Relaxed structures from a DFT study of an O vacancy near the interface of amorphous Al2O3 on monolayer WSe2

They can include metastable forms and reference structures, such as a clean host or a free molecule. Learned potentials proposed many of the starting structures, and made any amorphous part.

A periodic cell (Al64H8O99Se32W16, charge +1, net moment 1 μB), relaxed in HSE06+D3(BJ):
219
Lattice="13.1978 0 0 0 11.4296 0 0 0 19.3007" pbc="T T T"
Se 3.938 0.733 1.63
Se 7.249 0.739 1.642
Se 2.284 3.58 1.641
Se 5.593 3.576 1.643
Se 0.625 6.436 1.648
Se 3.937 6.418 1.61
Se 7.248 6.427 1.625
Se 2.278 9.298 1.619
Se 5.586 9.303 1.607
Se 8.897 9.31 1.631
Se 12.184 9.313 1.641
Se 0.648 0.724 1.661
Se 10.542 0.743 1.669
Se 8.885 3.592 1.674
Se 12.172 3.623 1.714
Se 10.54 6.457 1.677
W 0.651 2.639 3.316
W 3.936 2.634 3.295
W 7.238 2.634 3.312
W 10.528 2.644 3.333
W 2.292 5.486 3.287
W 5.588 5.488 3.283
W 8.884 5.497 3.313
W 12.188 5.514 3.336
W 0.636 8.346 3.284
W 3.936 8.327 3.25
W 7.232 8.342 3.26
W 10.539 8.362 3.302
W 2.303 11.2 3.286
W 5.589 11.206 3.277
W 8.884 11.205 3.302
W 12.197 11.207 3.31
Se 0.665 0.727 4.939
Se 3.948 0.725 4.943
Se 7.227 0.72 4.949
Se 3.94 6.44 4.929
Se 7.223 6.457 4.936
Se 2.308 9.276 4.914
Se 5.564 9.284 4.898
Se 8.866 9.284 4.924
Se 10.537 0.725 4.96
Se 2.3 3.594 4.962
Se 5.579 3.593 4.953
Se 8.873 3.595 4.979
Se 12.195 3.594 4.979
Se 0.657 6.448 4.954
Se 10.528 6.47 4.967
Se 12.197 9.302 4.95
H 1.579 8.178 7.148
H 1.778 11.272 7.159
H 7.484 8.919 7.319
H 9.542 6.281 7.49
O 12.426 0.68 7.722
O 6.996 9.672 7.675
O 9.795 10.341 7.76
O 1.569 10.636 7.851
Al 10.706 0.477 8.039
O 1.443 2.401 8.016
O 9.487 5.459 7.977
O 1.467 7.73 7.995
O 6.9 6.081 8.124
O 4.378 7.699 8.119
O 9.174 1.202 8.2
O 4.29 2.17 8.444
O 11.69 3.315 8.408
O 6.965 3.433 8.397
O 12.102 6.094 8.409
O 12.25 9.046 8.358
Al 8.138 11.026 8.367
O 6.774 0.723 8.502
Al 13.011 2.268 8.509
Al 5.418 9.184 8.463
Al 5.239 3.682 8.593
O 4.351 10.548 8.643
Al 13.085 10.655 8.636
Al 12.993 7.468 8.702
Al 10.967 4.824 8.85
Al 7.969 4.91 8.826
Al 5.128 0.698 9.03
Al 5.6 6.668 8.979
Al 2.882 7.405 9.044
Al 10.655 9.492 9.029
Al 8.102 2.255 9.07
Al 2.643 2.232 9.193
Al 2.545 10.435 9.382
O 9.221 3.663 9.529
O 2.409 5.868 9.725
O 11.426 11.066 9.651
O 6.17 8.261 9.763
O 9.841 8.253 9.859
O 2.771 0.629 10.048
O 0.82 10.161 10.071
O 8.431 10.511 10.079
O 3.026 8.81 10.184
O 13.172 1.755 10.261
O 4.954 3.931 10.34
O 0.252 7.446 10.46
O 2.409 3.274 10.624
O 10.621 5.502 10.645
O 4.936 6.298 10.6
O 7.892 1.694 10.72
O 7.597 5.082 10.655
O 5.149 0.864 10.787
Al 3.459 4.857 10.935
Al 1.035 5.903 10.944
Al 8.548 8.977 11.056
Al 12.009 0.712 11.15
Al 9.204 4.391 11.213
O 0.018 4.472 11.256
Al 10.684 7.269 11.258
Al 5.765 7.778 11.447
Al 0.057 9.197 11.368
Al 8.705 0.234 11.46
Al 6.045 4.807 11.526
Al 0.86 2.8 11.561
Al 3.527 0.764 11.695
O 10.328 0.919 11.677
Al 6.422 1.643 11.673
O 11.537 8.832 11.701
O 9.057 7.475 11.912
Al 3.08 8.882 11.962
O 6.925 9.004 11.999
O 10.44 3.486 12.157
Al 11.695 4.752 12.162
O 2.3 5.759 12.168
O 12.658 10.819 12.268
O 9.16 10.077 12.439
O 3.664 10.505 12.414
O 6.487 3.239 12.454
O 1.401 8.814 12.54
O 1.843 0.997 12.589
O 6.42 6.422 12.599
O 4.389 7.92 12.607
O 7.202 0.338 12.653
O 12.566 1.857 12.672
O 11.633 6.489 12.652
O 4.509 4.793 12.838
O 4.208 1.927 12.894
Al 10.904 10.017 13.046
O 1.736 3.419 13.133
O 8.741 5.156 13.1
Al 8.083 6.782 13.106
Al 10.631 1.948 13.2
Al 0.315 0.514 13.497
Al 7.42 9.735 13.547
O 8.744 2.264 13.705
Al 4.984 6.567 13.716
Al 5.243 3.195 13.808
O 12.206 4.308 13.821
Al 2.693 4.955 13.761
Al 2.69 1.973 13.937
O 10.828 0.09 14.055
Al 8.216 3.883 14.135
Al 3.955 10.485 14.16
Al 7.648 1.026 14.258
Al 11.779 7.107 14.271
O 7.893 8.078 14.295
Al 1.207 9 14.28
Al 0.451 3.57 14.409
O 10.974 8.729 14.375
O 5.569 10.053 14.642
O 6.577 4.308 14.749
O 3.568 6.21 14.718
O 0.503 10.565 14.706
O 2.897 9.176 14.835
O 7.99 10.832 14.808
O 3.305 0.523 14.928
O 6.17 1.81 14.883
O 0.927 1.886 14.905
O 3.659 3.365 14.878
O 0.204 7.678 14.907
O 10.977 2.35 14.981
O 1.384 4.969 15.01
Al 11.217 4.09 15.303
O 11.04 5.958 15.437
O 5.823 7.004 15.371
Al 10.641 0.678 15.717
O 9.286 4.161 15.723
Al 7.538 7.705 16.014
Al 10.56 9.028 16.11
O 8.863 1.243 16.234
O 12.797 3.654 16.24
Al 4.38 6.483 16.25
Al 5.749 10.199 16.407
O 12.242 0.551 16.528
Al 6.593 4.75 16.451
O 9.397 7.789 16.498
Al 0.196 10.607 16.529
Al 6.067 1.799 16.649
Al 9.613 6.028 16.602
Al 3.029 9.021 16.649
O 9.93 10.556 16.606
Al 8.218 10.902 16.553
Al 3.197 0.568 16.689
Al 0.273 1.875 16.667
Al 3.629 3.555 16.663
Al 0.888 4.87 16.696
O 7.762 6.022 16.742
Al 0.181 7.852 16.739
O 7.156 9.249 16.82
Al 8.902 2.835 16.925
O 4.849 4.865 16.912
O 12.154 9.118 16.861
O 1.341 9.204 16.977
O 4.061 10.438 16.998
O 6.594 0.197 17.079
O 1.494 0.531 17.111
O 4.324 1.945 17.107
O 7.122 3.162 17.184
O 2.049 3.705 17.314
O 3.721 7.628 17.282
O 0.346 6.316 17.434
O 10.184 2.851 18.085
O 10.379 5.431 18.052
H 11.265 5.771 18.203
H 11.794 2.357 18.34
H 10.344 3.799 18.308
O 12.779 2.184 18.395
H 13.153 2.849 18.984

A periodic cell (Al64H8O99Se32W16), relaxed in HSE06+D3(BJ):
219
Lattice="13.1978 0 0 0 11.4296 0 0 0 19.3007" pbc="T T T"
Se 0.809 0.866 1.64
Se 4.093 0.872 1.603
Se 7.41 0.875 1.605
Se 10.704 0.875 1.644
Se 2.444 3.716 1.623
Se 5.752 3.71 1.613
Se 9.05 3.729 1.649
Se 4.095 6.549 1.585
Se 0.793 6.575 1.63
Se 7.411 6.557 1.593
Se 10.709 6.588 1.648
Se 2.435 9.438 1.591
Se 5.745 9.438 1.567
Se 9.061 9.442 1.595
Se 12.35 9.449 1.617
Se 12.345 3.758 1.696
W 4.096 8.467 3.215
W 7.393 8.477 3.222
W 5.75 11.341 3.239
W 0.816 2.773 3.3
W 4.098 2.77 3.272
W 7.399 2.768 3.278
W 10.69 2.776 3.307
W 2.455 5.621 3.27
W 5.751 5.622 3.254
W 9.049 5.633 3.285
W 12.352 5.653 3.315
W 0.802 8.486 3.265
W 10.701 8.496 3.271
W 2.462 11.335 3.263
W 9.043 11.338 3.267
W 12.357 11.343 3.286
Se 0.823 0.858 4.925
Se 4.114 0.856 4.914
Se 7.386 0.851 4.914
Se 10.689 0.854 4.932
Se 2.465 3.727 4.947
Se 5.747 3.726 4.923
Se 0.821 6.591 4.939
Se 4.108 6.583 4.899
Se 7.386 6.596 4.905
Se 10.688 6.606 4.945
Se 2.477 9.414 4.894
Se 5.727 9.421 4.857
Se 9.023 9.418 4.888
Se 12.355 9.438 4.927
Se 9.033 3.728 4.95
Se 12.354 3.729 4.958
H 1.821 11.307 7.23
H 1.878 8.008 7.323
H 7.59 8.891 7.371
H 9.572 6.365 7.603
O 7.084 9.678 7.61
O 12.459 0.656 7.747
O 9.856 10.332 7.755
O 9.553 5.471 7.944
O 1.617 10.626 7.878
Al 10.74 0.453 8.08
O 1.474 2.358 8.062
O 4.491 7.778 8.055
O 9.2 1.194 8.166
O 7.082 6.307 8.2
O 1.682 7.699 8.212
Al 8.171 11.035 8.326
O 11.742 3.323 8.393
O 6.943 3.474 8.388
O 12.21 6.093 8.436
O 12.321 9.004 8.379
O 6.797 0.747 8.479
O 4.304 2.185 8.522
Al 13.035 2.245 8.534
Al 5.407 6.255 8.463
Al 5.574 9.131 8.518
Al 5.187 3.761 8.587
Al 13.145 7.448 8.748
O 4.453 10.508 8.694
Al 13.132 10.622 8.659
Al 11.032 4.844 8.821
Al 7.988 4.947 8.796
Al 8.084 2.255 9.01
Al 10.696 9.436 9.02
Al 5.158 0.689 9.059
Al 2.656 2.177 9.255
Al 3.184 7.289 9.32
O 9.236 3.64 9.444
Al 2.607 10.366 9.4
O 9.781 8.194 9.728
O 11.443 11.028 9.663
O 2.357 5.77 9.823
O 6.513 8.466 9.852
O 8.412 10.498 10.035
O 2.788 0.567 10.085
O 0.84 10.122 10.104
O 13.148 1.723 10.288
O 4.721 6.622 10.254
O 3.1 8.84 10.286
O 4.915 4.046 10.388
O 0.253 7.422 10.536
O 7.59 4.958 10.647
O 10.6 5.473 10.615
O 7.928 1.69 10.679
O 2.388 3.177 10.713
Al 8.183 8.817 10.714
O 5.146 0.883 10.827
Al 3.366 4.762 11.033
Al 0.995 5.864 10.996
Al 9.206 4.302 11.129
Al 11.987 0.668 11.16
Al 10.552 7.271 11.199
O 13.167 4.435 11.308
Al 5.681 7.786 11.321
Al 8.704 0.161 11.432
Al 0.033 9.14 11.367
Al 0.806 2.744 11.618
Al 6.089 4.683 11.566
O 11.483 8.795 11.641
Al 3.506 0.74 11.743
O 10.306 0.878 11.666
Al 6.487 1.597 11.651
O 8.869 7.435 11.725
Al 3.052 8.909 12.05
O 10.399 3.452 12.148
O 6.827 8.95 12.105
Al 11.628 4.747 12.174
O 2.223 5.705 12.255
O 12.6 10.767 12.295
O 6.314 6.35 12.445
O 9.157 10.021 12.414
O 6.441 3.156 12.486
O 3.624 10.519 12.529
O 7.246 0.327 12.618
O 1.759 0.97 12.628
O 4.335 7.869 12.581
O 1.354 8.807 12.585
O 12.498 1.818 12.691
O 11.459 6.476 12.666
O 4.447 4.757 12.835
O 4.103 1.906 12.96
Al 7.986 6.725 12.988
Al 10.877 9.984 13.005
O 8.659 5.12 13.083
Al 10.569 1.909 13.198
O 1.653 3.385 13.197
Al 7.72 9.583 13.445
Al 0.234 0.48 13.536
Al 4.908 6.527 13.645
O 8.695 2.223 13.701
Al 5.176 3.123 13.835
O 12.122 4.298 13.85
Al 2.625 4.917 13.833
O 10.75 0.056 14.045
Al 2.592 1.948 13.985
Al 8.146 3.839 14.105
Al 7.608 0.95 14.265
Al 11.665 7.074 14.283
O 7.959 7.948 14.267
Al 1.096 8.973 14.311
Al 3.829 10.507 14.286
O 10.897 8.714 14.374
Al 0.362 3.556 14.453
O 6.505 4.243 14.74
O 3.511 6.206 14.716
O 0.387 10.534 14.753
O 7.861 10.709 14.78
O 6.106 1.732 14.886
O 0.792 1.857 14.943
O 3.586 3.369 14.912
O 0.096 7.643 14.931
O 2.75 9.18 14.907
O 5.308 10.037 14.943
O 3.151 0.541 15.032
O 10.907 2.311 15.005
O 1.304 4.945 15.065
Al 11.124 4.06 15.322
O 5.805 6.949 15.274
O 10.951 5.928 15.471
Al 10.526 0.622 15.703
O 9.197 4.116 15.71
Al 7.459 7.66 15.974
O 8.713 1.177 16.137
Al 10.468 8.998 16.112
Al 4.368 6.507 16.208
O 12.711 3.633 16.285
Al 6.526 4.703 16.435
O 9.319 7.759 16.528
Al 8.07 10.793 16.528
O 12.101 0.485 16.555
Al 5.977 1.722 16.649
Al 9.518 5.997 16.618
Al 5.575 10.122 16.628
O 9.802 10.517 16.594
Al 0.086 10.565 16.576
Al 0.1 1.823 16.68
Al 3.577 3.571 16.699
O 7.678 5.985 16.74
Al 2.928 9.037 16.709
Al 3.063 0.582 16.793
Al 0.815 4.846 16.75
Al 0.073 7.816 16.763
Al 8.786 2.763 16.862
O 4.8 4.886 16.91
O 12.046 9.084 16.888
O 7.057 9.174 16.858
O 4.246 1.945 17.142
O 1.231 9.156 17.051
O 6.508 0.137 17.161
O 1.343 0.524 17.171
O 7.028 3.106 17.168
O 3.877 10.469 17.22
O 3.797 7.699 17.251
O 2.02 3.753 17.387
O 0.253 6.291 17.476
O 10.04 2.754 18.052
O 10.254 5.346 18.066
H 11.601 2.271 18.327
H 10.196 3.702 18.283
H 11.131 5.69 18.252
O 12.593 2.129 18.41
H 12.92 2.838 18.978

A periodic cell (Al64H8O99Se32W16), relaxed in HSE06+D3(BJ):
219
Lattice="13.1978 0 0 0 11.4296 0 0 0 19.3007" pbc="T T T"
Se 5.755 9.543 1.55
Se 0.817 0.969 1.628
Se 4.102 0.978 1.585
Se 7.419 0.98 1.588
Se 10.712 0.976 1.633
Se 2.452 3.82 1.606
Se 5.761 3.816 1.597
Se 9.058 3.835 1.635
Se 0.8 6.68 1.615
Se 4.106 6.655 1.568
Se 7.421 6.662 1.577
Se 10.714 6.696 1.635
Se 2.444 9.545 1.573
Se 9.07 9.546 1.58
Se 12.356 9.556 1.603
Se 12.351 3.856 1.672
W 2.472 0.011 3.247
W 5.758 0.016 3.221
W 5.761 5.728 3.239
W 0.811 8.596 3.247
W 4.106 8.575 3.198
W 7.401 8.582 3.207
W 9.049 0.012 3.252
W 12.365 0.017 3.274
W 0.823 2.877 3.285
W 4.107 2.875 3.255
W 7.407 2.871 3.262
W 10.698 2.878 3.292
W 2.467 5.724 3.251
W 9.057 5.737 3.272
W 12.357 5.752 3.297
W 10.709 8.601 3.26
Se 5.737 9.528 4.843
Se 0.832 0.962 4.913
Se 4.123 0.961 4.897
Se 7.393 0.956 4.9
Se 10.694 0.955 4.92
Se 2.474 3.831 4.929
Se 5.755 3.831 4.907
Se 9.04 3.829 4.933
Se 12.361 3.832 4.942
Se 0.831 6.697 4.91
Se 4.118 6.69 4.882
Se 7.394 6.702 4.892
Se 10.697 6.709 4.93
Se 2.487 9.521 4.875
Se 9.027 9.525 4.875
Se 12.364 9.542 4.915
H 1.668 7.638 7.149
H 1.808 11.207 7.189
H 9.576 6.317 7.507
H 7.558 8.789 7.461
O 12.44 0.597 7.731
O 7.051 9.588 7.664
O 9.819 10.301 7.772
O 9.522 5.441 7.887
O 1.593 10.571 7.878
O 1.45 2.328 8.048
Al 10.716 0.426 8.075
O 1.538 7.612 8.104
O 9.175 1.162 8.162
O 7.041 6.29 8.156
O 4.455 7.65 8.237
Al 8.139 10.99 8.336
O 11.702 3.246 8.358
O 6.939 3.444 8.364
O 12.143 6.011 8.407
O 12.253 8.962 8.396
O 6.768 0.694 8.466
O 4.273 2.096 8.48
Al 13.013 2.193 8.514
Al 5.17 3.659 8.607
Al 5.405 6.142 8.6
Al 5.56 9.049 8.601
Al 13.1 10.571 8.647
Al 13.021 7.389 8.739
O 4.426 10.424 8.72
Al 10.961 4.757 8.796
Al 7.97 4.944 8.751
Al 8.086 2.245 8.992
Al 5.135 0.62 9.051
Al 10.644 9.427 9.059
Al 2.633 2.129 9.238
Al 2.969 7.298 9.184
O 9.249 3.643 9.403
Al 2.579 10.328 9.4
O 11.419 11.007 9.666
O 9.736 8.183 9.776
O 2.45 5.761 9.852
O 6.5 8.434 9.937
O 2.769 0.524 10.08
O 0.822 10.074 10.087
O 8.387 10.491 10.057
O 13.127 1.687 10.27
O 3.038 8.741 10.259
O 4.9 3.814 10.422
O 5.098 6.292 10.469
O 0.262 7.372 10.494
O 7.599 4.963 10.608
O 10.584 5.464 10.604
O 7.902 1.718 10.663
O 2.345 3.141 10.689
O 5.132 0.838 10.815
Al 8.194 8.825 10.798
Al 1.008 5.826 10.991
Al 9.208 4.301 11.102
Al 3.378 4.651 11.075
Al 11.964 0.645 11.157
Al 10.534 7.24 11.22
O 13.156 4.413 11.283
Al 8.667 0.172 11.441
Al 6.002 4.86 11.401
Al 5.767 7.715 11.424
Al 0.028 9.108 11.364
Al 6.442 1.638 11.62
Al 0.771 2.718 11.604
O 11.484 8.76 11.631
Al 3.498 0.692 11.735
O 10.283 0.855 11.669
O 8.869 7.408 11.793
Al 3.055 8.833 12.034
O 10.407 3.41 12.085
Al 11.619 4.719 12.165
O 6.839 8.936 12.179
O 2.203 5.672 12.258
O 12.595 10.736 12.281
O 9.146 9.993 12.415
O 6.482 3.229 12.489
O 3.626 10.455 12.497
O 7.216 0.371 12.592
O 1.768 0.918 12.623
O 6.376 6.313 12.609
O 4.343 7.799 12.574
O 1.354 8.761 12.569
O 12.501 1.788 12.669
O 11.459 6.448 12.666
O 4.404 4.713 12.807
O 4.106 1.892 12.924
Al 10.879 9.958 13.008
O 8.69 5.03 13.064
Al 8.057 6.652 13.081
Al 10.559 1.906 13.193
O 1.635 3.35 13.179
Al 0.231 0.45 13.528
Al 7.769 9.502 13.511
O 8.685 2.202 13.703
Al 7.816 3.709 13.731
Al 4.942 6.509 13.717
Al 5.106 3.151 13.803
O 12.1 4.258 13.834
Al 2.609 4.898 13.835
O 10.76 0.029 14.034
Al 2.578 1.915 13.968
Al 7.594 0.92 14.247
Al 11.686 7.049 14.287
O 8.013 7.894 14.338
Al 1.11 8.948 14.301
Al 3.843 10.464 14.261
Al 0.343 3.525 14.447
O 10.9 8.685 14.373
O 6.431 4.264 14.72
O 3.536 6.149 14.744
O 0.397 10.504 14.738
O 6.112 1.746 14.85
O 7.873 10.698 14.774
O 0.791 1.822 14.924
O 3.56 3.34 14.897
O 0.117 7.621 14.92
O 2.77 9.138 14.889
O 5.33 10.01 14.914
O 3.167 0.505 14.999
O 10.907 2.284 14.986
O 1.286 4.924 15.046
Al 11.098 4.048 15.325
O 5.804 6.961 15.343
O 11.017 5.936 15.497
Al 10.536 0.596 15.692
O 9.339 4.16 15.905
Al 7.501 7.62 16.052
Al 10.476 8.943 16.128
O 8.746 1.158 16.154
O 12.72 3.599 16.268
Al 4.373 6.466 16.256
Al 6.556 4.674 16.428
O 12.112 0.459 16.546
Al 8.096 10.795 16.53
Al 5.994 1.718 16.619
O 9.347 7.699 16.585
Al 5.601 10.108 16.599
Al 0.093 10.537 16.563
O 9.817 10.476 16.574
Al 0.106 1.8 16.675
Al 3.582 3.54 16.691
Al 0.814 4.819 16.738
Al 9.564 5.91 16.673
Al 2.938 9.002 16.699
Al 3.078 0.549 16.765
O 7.684 5.952 16.788
Al 0.089 7.786 16.754
Al 8.837 2.758 16.873
O 4.815 4.838 16.92
O 12.063 9.053 16.883
O 7.083 9.171 16.865
O 1.243 9.139 17.031
O 6.517 0.13 17.127
O 4.257 1.915 17.112
O 7.053 3.08 17.138
O 1.358 0.502 17.152
O 3.897 10.434 17.189
O 3.753 7.646 17.28
O 2.022 3.723 17.368
O 0.295 6.27 17.478
O 10.039 2.696 18.136
O 10.318 5.355 18.163
H 11.588 2.245 18.326
H 10.219 3.644 18.344
H 11.181 5.732 18.343
O 12.589 2.117 18.402
H 12.911 2.845 18.948
